First-principles data

At the r²SCAN level, an O atom (bonded to 2 In and 2 Ga; 2.72 Å from the defect) at an O vacancy holding two H (charge 0; as two H on metals; the missing O was bonded to 2 In, 1 Ga and 1 Zn; nearest metals Zn at 1.7 Å, Ga at 2.0 Å, In at 2.8 Å, In at 2.8 Å and In at 3.2 Å) in amorphous indium gallium zinc oxide with an atomic ratio of In:Ga:Zn = 3:2:1 (remark: such values missed their lab check; a learned potential made the glass; includes a lasting rearrangement of the glass) shows a NQCC C_Q for ¹⁷O of -2.31 MHz and an asymmetry parameter of the nuclear quadrupole interaction of 0.77.

According to LAK on r2SCAN geometries, an O atom (bonded to 3 Ga; 3.18 Å from the defect) at an O vacancy with one H 2.9 Å away (charge -1; as H on metal; the missing O was bonded to 3 Ga; the metals nearest to the vacant site are Ga at 1.3 Å, Ga at 1.6 Å, Ga at 2.6 Å, Ga at 3.5 Å and Ga at 3.5 Å) in Ga2O3 in the amorphous state (remark: such values missed their lab check; a learned potential made the glass; metals trap two of the electrons; the sign means little, as η is near 1) has a NQCC C_Q for ¹⁷O of -4.79 MHz.

At the r²SCAN level, an O atom (bonded to 3 In and 1 Zn; 2.70 Å from the defect) at an O vacancy holding two H (charge 0; as two H on metals; the missing O was bonded to 4 In; nearest metals In at 1.7 Å, In at 2.4 Å, In at 2.4 Å, In at 2.8 Å and Zn at 3.7 Å) in amorphous In-Zn-O with In:Zn = 2:1 (remark: such values missed their lab check; a learned potential made the glass; includes a lasting rearrangement of the glass; the sign means little, as η is near 1) shows a NQCC C_Q for ¹⁷O of -2.01 MHz and an asymmetry parameter of the nuclear quadrupole interaction of 0.92.

According to HSE06 on r2SCAN geometries, an O atom (bonded to 2 In, 1 Ga and 1 Zn; 3.39 Å from the defect) at an O vacancy holding one H (charge +1; as H on metal; the missing O was bonded to 2 Ga; nearest metals Ga at 1.8 Å, Ga at 2.4 Å, Zn at 2.7 Å, Ga at 2.9 Å and Zn at 3.0 Å) in amorphous indium gallium zinc oxide with an atomic ratio of In:Ga:Zn = 1:4:1 (remark: such values missed their lab check; a learned potential made the glass) has a NQCC C_Q for ¹⁷O of -3.36 MHz.

According to r²SCAN, an O atom (bonded to 3 Ga; 2.83 Å from the defect) at interstitial H (charge +1; as a hydroxyl; nearest metals Ga at 2.3 Å, Ga at 2.4 Å, Ga at 2.6 Å, Zn at 2.6 Å and Ga at 3.1 Å) in amorphous Ga-Zn-O with Ga:Zn = 5:1 (remark: such values missed their lab check; a learned potential made the glass) has a NQCC C_Q for ¹⁷O of 5.75 MHz and an asymmetry parameter of the nuclear quadrupole interaction of 0.10.

According to r²SCAN, an O atom (bonded to 3 In at 2.04 to 2.11 Å) in amorphous In-Ga oxide (In:Ga = 1:1) (defect-free, quenched sample 5) (remark: such values missed their lab check; a learned potential made the glass) has a NQCC C_Q for ¹⁷O of 4.01 MHz and an asymmetry parameter of the nuclear quadrupole interaction of 0.12.

At the HSE06 on r2SCAN geometries level, an O atom (bonded to 3 In and 1 Ga; 3.57 Å from the defect) at an O vacancy (charge 0; the missing O was bonded to 4 In; nearest metals In at 1.8 Å, In at 1.9 Å, In at 2.4 Å, In at 2.5 Å and Ga at 3.5 Å) in amorphous In-Ga-O with In:Ga = 2:1 (remark: such values missed their lab check; a learned potential made the glass) shows a NQCC C_Q for ¹⁷O of 1.89 MHz.

At the r²SCAN level, an O atom (bonded to 1 Ga and 3 Zn at 1.84 to 2.37 Å) in amorphous Ga-Zn oxide (Ga:Zn = 1:5) (defect-free, quenched sample 3) (remark: such values missed their lab check; a learned potential made the glass) shows a NQCC C_Q for ¹⁷O of 3.26 MHz and an asymmetry parameter of the nuclear quadrupole interaction of 0.21.

According to r²SCAN, an O atom (bonded to 3 Ga at 1.83 to 1.88 Å) in amorphous In-Ga-O with In:Ga = 1:2 (no defects, quench #5) (remark: such values missed their lab check; a learned potential made the glass) has a NQCC C_Q for ¹⁷O of 5.35 MHz and an asymmetry parameter of the nuclear quadrupole interaction of 0.29.

At the LAK on r2SCAN geometries level, an O atom (bonded to 2 In and 2 Zn; 3.15 Å from the defect) at an O vacancy with one H 2.1 Å away (charge -1; as H on metal; the missing O was bonded to 3 In and 1 Zn; the metals nearest to the vacant site are Zn at 1.7 Å, In at 1.7 Å, In at 2.1 Å, In at 2.6 Å and Zn at 3.6 Å) in amorphous indium gallium zinc oxide with an atomic ratio of In:Ga:Zn = 2:1:2 (remark: such values missed their lab check; a learned potential made the glass; it may ionize in a larger cell; metals trap two of the electrons, and in HSE06 such forms are almost never as stable as charge +1) shows a NQCC C_Q for ¹⁷O of -2.08 MHz.

At the r²SCAN level, an O atom (bonded to 2 In, 1 Ga and 1 Zn; 3.72 Å from the defect) at interstitial H (charge +1; as a hydroxyl; nearest metals Zn at 2.4 Å, In at 2.5 Å, Zn at 2.7 Å, In at 2.8 Å and Ga at 2.8 Å) in amorphous In-Ga-Zn oxide (In:Ga:Zn = 3:1:2) (remark: such values missed their lab check; a learned potential made the glass) shows a NQCC C_Q for ¹⁷O of 4.41 MHz and an asymmetry parameter of the nuclear quadrupole interaction of 0.72.

According to HSE06 on r2SCAN geometries, an O atom (bonded to 4 Zn; 3.85 Å from the defect) at two interstitial H from a split H2 (charge 0; as one H on metal and a hydroxyl; the metals nearest to either H are Zn at 1.6 Å, Zn at 2.4 Å, Zn at 2.4 Å, Zn at 2.5 Å and In at 2.6 Å) in amorphous In-Zn-O with In:Zn = 1:2 (remark: such values missed their lab check; a learned potential made the glass) has a NQCC C_Q for ¹⁷O of -2.62 MHz.

At the r²SCAN level, an O atom (bonded to 1 Ga and 2 Zn; 3.13 Å from the defect) at interstitial H (charge -1; as H on metal; nearest metals Zn at 1.6 Å, Ga at 2.1 Å, Ga at 2.4 Å, Zn at 3.0 Å and Zn at 3.1 Å) in amorphous Ga-Zn oxide (Ga:Zn = 1:1) (remark: such values missed their lab check; a learned potential made the glass; usually not the lowest form at this charge) shows a NQCC C_Q for ¹⁷O of 4.95 MHz and an asymmetry parameter of the nuclear quadrupole interaction of 0.72.

According to LAK on r2SCAN geometries, an O atom (bonded to 1 In, 1 Ga and 1 Zn; 2.93 Å from the defect) at an O vacancy holding one H (charge +1; as H on metal; the missing O was bonded to 2 Ga and 1 Zn; nearest metals Ga at 1.8 Å, Ga at 1.8 Å, Zn at 2.6 Å, Zn at 3.2 Å and Ga at 3.4 Å) in amorphous In-Ga-Zn oxide (In:Ga:Zn = 1:3:6) (remark: such values missed their lab check; a learned potential made the glass) has a NQCC C_Q for ¹⁷O of 4.42 MHz.

At the r²SCAN level, an O atom (bonded to 1 In and 2 Ga; 3.08 Å from the defect) at an O vacancy holding one H (charge +1; as H on metal; the missing O was bonded to 1 In and 2 Ga; nearest metals Ga at 1.8 Å, In at 1.9 Å, Ga at 2.8 Å, Ga at 3.3 Å and Ga at 3.4 Å) in amorphous indium gallium zinc oxide with an atomic ratio of In:Ga:Zn = 2:3:1 (remark: such values missed their lab check; a learned potential made the glass) shows a NQCC C_Q for ¹⁷O of 5.17 MHz and an asymmetry parameter of the nuclear quadrupole interaction of 0.84.

According to r²SCAN, an O atom (bonded to 2 Ga and 1 Zn at 1.79 to 1.96 Å) in amorphous Ga-Zn oxide (Ga:Zn = 2:1) (defect-free, quenched sample 3) (remark: such values missed their lab check; a learned potential made the glass; the sign means little, as η is near 1) has a NQCC C_Q for ¹⁷O of 4.39 MHz and an asymmetry parameter of the nuclear quadrupole interaction of 0.99.

According to r²SCAN, an O atom (bonded to 2 In and 2 Zn; 3.62 Å from the defect) at an O vacancy with one H 4.4 Å away (charge +1; as H on metal; the missing O was bonded to 2 Ga and 1 Zn; the metals nearest to the vacant site are Ga at 1.8 Å, Ga at 2.0 Å, Zn at 2.7 Å, Zn at 2.9 Å and Zn at 3.2 Å) in a-InGaZnO4 model prepared by cooling at 3 K/ps (remark: such values missed their lab check; a learned potential made the glass) has a NQCC C_Q for ¹⁷O of -1.43 MHz and an asymmetry parameter of the nuclear quadrupole interaction of 0.65.

At the HSE06 on r2SCAN geometries level, an O atom (bonded to 2 Ga and 2 Zn; to 1 In, 2 Ga and 1 Zn without the defect; 3.34 Å from the defect) at an O vacancy with one H 2.7 Å away (charge -1; as H on metal; the missing O was bonded to 1 In, 1 Ga and 1 Zn; the metals nearest to the vacant site are Zn at 1.8 Å, In at 1.8 Å, In at 2.8 Å, In at 2.9 Å and Ga at 3.1 Å) in amorphous indium gallium zinc oxide with an atomic ratio of In:Ga:Zn = 4:2:3 (remark: such values missed their lab check; a learned potential made the glass; metals trap two of the electrons, and in HSE06 such forms are almost never as stable as charge +1) shows a NQCC C_Q for ¹⁷O of -2.53 MHz.

At the r²SCAN level, an O atom (bonded to 3 In and 1 Zn; 2.90 Å from the defect) at interstitial H (charge -1; as H on metal; nearest metals Zn at 1.7 Å, Zn at 1.9 Å, Zn at 2.5 Å, Zn at 2.8 Å and Zn at 3.1 Å) in amorphous indium gallium zinc oxide with an atomic ratio of In:Ga:Zn = 2:1:3 (remark: such values missed their lab check; a learned potential made the glass; usually not the lowest form at this charge; includes a lasting rearrangement of the glass) shows a NQCC C_Q for ¹⁷O of -2.08 MHz and an asymmetry parameter of the nuclear quadrupole interaction of 0.45.

According to LAK on r2SCAN geometries, an O atom (bonded to 1 In and 3 Zn; 3.28 Å from the defect) at interstitial H (charge -1; as H on metal; nearest metals Zn at 1.7 Å, Zn at 1.7 Å, Zn at 2.1 Å, In at 3.4 Å and Zn at 3.5 Å) in amorphous In-Zn-O with In:Zn = 1:1 (remark: such values missed their lab check; a learned potential made the glass; usually not the lowest form at this charge; includes a lasting rearrangement of the glass) has a NQCC C_Q for ¹⁷O of 2.86 MHz.

At the LAK on r2SCAN geometries level, an O atom (bonded to 1 In and 2 Ga; to 1 In and 3 Ga without the defect; 3.28 Å from the defect) at interstitial H (charge +1; as a hydroxyl; nearest metals Ga at 2.4 Å, Ga at 2.6 Å, Ga at 2.9 Å, Ga at 2.9 Å and In at 3.1 Å) in amorphous In-Ga-O with In:Ga = 1:5 (remark: such values missed their lab check; a learned potential made the glass; includes a lasting rearrangement of the glass) shows a NQCC C_Q for ¹⁷O of 3.53 MHz.

According to LAK on r2SCAN geometries, an O atom (of a hydroxyl; neighbours In at 2.16 Å (which has 5 O), In at 2.36 Å (7 O), In at 2.47 Å (6 O); H at 0.979 Å; 0.98 Å from the defect) at interstitial H (charge +1; as a hydroxyl; nearest metals In at 2.7 Å, In at 2.7 Å, In at 2.8 Å, In at 2.9 Å and In at 3.0 Å) in amorphous In-Ga oxide (In:Ga = 3:1) (remark: such values missed their lab check; a learned potential made the glass; includes a lasting rearrangement of the glass) has a NQCC C_Q for ¹⁷O of -5.74 MHz and an asymmetry parameter of the nuclear quadrupole interaction of 0.53.

According to HSE06 on r2SCAN geometries, an O atom (bonded to 1 Ga and 2 Zn at 1.81 to 1.96 Å) in amorphous Ga-Zn-O with Ga:Zn = 1:2 (no defects, quench #6) (remark: such values missed their lab check; a learned potential made the glass) has a NQCC C_Q for ¹⁷O of 3.81 MHz.

According to HSE06 on r2SCAN geometries, an O atom (bonded to 3 In and 2 Zn; 2.87 Å from the defect) at an O vacancy (charge 0; the missing O was bonded to 1 In, 1 Ga and 2 Zn; nearest metals Ga at 1.4 Å, Zn at 1.6 Å, Zn at 1.7 Å, In at 2.7 Å and Zn at 3.3 Å) in amorphous In-Ga-Zn oxide (In:Ga:Zn = 5:1:6) (remark: such values missed their lab check; a learned potential made the glass) has a NQCC C_Q for ¹⁷O of 3.25 MHz.

According to r²SCAN, an O atom (bonded to 4 Zn at 1.89 to 2.08 Å) in amorphous In-Zn-O with In:Zn = 1:3 (no defects, quench #5) (remark: such values missed their lab check; a learned potential made the glass) has a NQCC C_Q for ¹⁷O of 2.46 MHz and an asymmetry parameter of the nuclear quadrupole interaction of 0.08.

At the r²SCAN level, an O atom (bonded to 3 In; 3.46 Å from the defect) at an O vacancy (charge +2; the missing O was bonded to 3 In; nearest metals In at 2.3 Å, In at 2.5 Å, In at 3.0 Å, In at 3.6 Å and In at 3.7 Å) in amorphous In-Zn-O with In:Zn = 5:1 (remark: such values missed their lab check; a learned potential made the glass; includes a lasting rearrangement of the glass) shows a NQCC C_Q for ¹⁷O of -3.96 MHz and an asymmetry parameter of the nuclear quadrupole interaction of 0.69.

At the r²SCAN level, an O atom (bonded to 1 In, 1 Ga and 2 Zn at 1.97 to 2.14 Å) in amorphous In-Ga-Zn oxide (In:Ga:Zn = 3:1:1) (defect-free, quenched sample 7) (remark: such values missed their lab check; a learned potential made the glass) shows a NQCC C_Q for ¹⁷O of -1.81 MHz and an asymmetry parameter of the nuclear quadrupole interaction of 0.65.

At the LAK on r2SCAN geometries level, an O atom (bonded to 3 In and 1 Zn; 3.45 Å from the defect) at an O vacancy holding two H (charge +2; as one H on metal and a hydroxyl; the missing O was bonded to 2 In and 1 Ga; nearest metals Ga at 1.8 Å, In at 2.0 Å, In at 2.3 Å, In at 3.2 Å and In at 3.5 Å) in amorphous In-Ga-Zn oxide (In:Ga:Zn = 10:1:1) (remark: such values missed their lab check; a learned potential made the glass; the sign means little, as η is near 1) shows a NQCC C_Q for ¹⁷O of 2.24 MHz.

At the r²SCAN level, an O atom (bonded to 3 In and 1 Zn at 1.91 to 2.30 Å) in amorphous indium gallium zinc oxide with an atomic ratio of In:Ga:Zn = 1:1:2 (no defects, quench #7) (remark: such values missed their lab check; a learned potential made the glass) shows a NQCC C_Q for ¹⁷O of -2.46 MHz and an asymmetry parameter of the nuclear quadrupole interaction of 0.23.